crystal  theory  remark  migration barrier of the pair of substitutional Al and a vacancy on Cu sites (along [1-10]) [eV]  migration barrier of the pair of substitutional Al and a vacancy on Cu sites (along [11-4]) [eV]  migration barrier of the Al interstitial or interstitialcy (along [1-10]) [eV]  migration barrier of the Al interstitial or interstitialcy (along [11-4]) [eV]
Al migration along the Σ9 (221)[11̄0] symmetrical tilt grain boundary in fcc Cu  r2SCAN meta-GGA  this method missed its lab check  0.52  0.52  0.40  0.61